Task: estimate the r2SCAN+rVV10 result for PbTl3RbTe3 [#12].
Answer: formation energy per atom -0.55 eV atom⁻¹

Q: What does r2SCAN+U give for Na3Fe2CrO6 [C2/m]?
A: The formation energy per atom is -1.96 eV atom⁻¹.

Task: estimate the r²SCAN result for Y6Se11 [#21].
Answer: formation energy per atom -1.92 eV atom⁻¹

Task: estimate the r2SCAN+rVV10 result for Sm2SrSe4 [#122].
Answer: formation energy per atom -2.27 eV atom⁻¹